formula	symmetry	case	functional	result	lab value
T′-La2PdO4	I4/mmm	-	HSE06	computed lowest direct bandgap 1.34 eV	-
orthorhombic ordered Cs0.2Li0.8Br0.2Cl0.8	Amm2	-	HSE06	computed lowest direct bandgap 5.90 eV	-
orthorhombic Zn3Li2O4	Pmm2	-	HSE06	computed lowest direct bandgap 3.18 eV; crystallographic density Dx 4.60 g/cc; energy above the convex hull of competing phases 58 meV per atom	-
monoclinic Sn2SbSF5	Pm	-	HSE06	computed lowest direct bandgap 2.82 eV	-
tetragonal PdHgCs2Br6	I4/mmm	-	r2SCAN+rVV10	computed lowest direct bandgap 1.05 eV	-
orthorhombic HfCuTlSe3	Cmcm	-	HSE06	computed lowest direct bandgap 1.29 eV; computed fundamental gap including spin–orbit effects 1.20 eV	-
monoclinic Ta4K2Cs2S11	C2	-	r²SCAN	computed lowest direct bandgap 1.67 eV	-
orthorhombic RbIO2F2	Pca21	-	r2SCAN+rVV10	computed lowest direct bandgap 4.01 eV	-
K4BaBi2	R-3m	-	HSE06	computed lowest direct bandgap 0.72 eV	-
triclinic HgPO2F2	P-1	-	HSE06	computed lowest direct bandgap 4.39 eV	-
monoclinic CuRbS4	C2/c	-	HSE06	computed lowest direct bandgap 2.26 eV	-
orthorhombic K2TeSe2	Imm2	-	HSE06	computed lowest direct bandgap 1.38 eV	-
cubic CaOHF	P213	-	PBE0	computed lowest direct bandgap 8.10 eV; crystallographic density Dx 2.72 g/cc	-
orthorhombic CaCl2	Pnnm	-	HSE06	computed lowest direct bandgap 6.89 eV; crystallographic density Dx 2.14 g/cc	band gap = 10.5 eV (single crystal, XPS and quantum yield), density = 2.15 g/cm³ (given as specific gravity)
rhombohedral SnKAs	R3m	-	HSE06+D3	computed lowest direct bandgap 1.45 eV; crystallographic density Dx 4.32 g/cc; energy above the convex hull of competing phases 11 meV per atom	-
trigonal Si2HI	P3m1	-	HSE06	computed lowest direct bandgap 2.00 eV; computed fundamental gap including spin–orbit effects 1.56 eV	-
monoclinic AlBe2F7	P21	-	HSE06	computed lowest direct bandgap 10.71 eV	-
orthorhombic BaLiBr3	Ama2	-	HSE06	computed lowest direct bandgap 5.50 eV	-
tetragonal BiAgS2	P4/nmm	-	r²SCAN	computed lowest direct bandgap 0.58 eV	-
trigonal Cu3CsS2	P-3m1	-	HSE06	computed lowest direct bandgap 2.87 eV	-
monoclinic ZnSe6	C2	-	HSE06	computed lowest direct bandgap 1.89 eV	-
orthorhombic NaBiI4O12	P21212	-	HSE06	computed lowest direct bandgap 4.20 eV; computed fundamental gap including spin–orbit effects 3.67 eV	-
rhombohedral BiAsTeS2	R3m	-	HSE06	computed lowest direct bandgap 0.99 eV	-
tetragonal Ba4Sb2O	P4/nmm	-	r²SCAN	computed lowest direct bandgap 0.91 eV	-
orthorhombic BiSrBa2N	Amm2	-	HSE06	computed lowest direct bandgap 0.27 eV	-
cubic Na6Mg2C4O16S	Fd-3	-	HSE06	computed lowest direct bandgap 6.58 eV	-
monoclinic Ga2GeS4	P2	-	HSE06	computed lowest direct bandgap 2.57 eV	-
MgSiO3	Pbcn	-	HSE06	computed lowest direct bandgap 6.63 eV	MgSiO3 (enstatite, Pbca): band gap = 8.8 eV (300 K, normal-incidence specular reflectance)
monoclinic Sc2SrSe4	P2/m	-	HSE06	computed lowest direct bandgap 1.60 eV	-
monoclinic Hg2CaB6O12	C2	-	HSE06	computed lowest direct bandgap 5.29 eV; computed fundamental gap including spin–orbit effects 5.14 eV; crystallographic density Dx 4.45 g/cc; energy above the convex hull of competing phases 39 meV per atom	-
monoclinic TiPN3	Cc	treated as non-magnetic	r²SCAN	computed lowest direct bandgap 2.46 eV	-
Tl3OCl	R-3	-	HSE06	computed lowest direct bandgap 1.95 eV; crystallographic density Dx 7.58 g/cc	-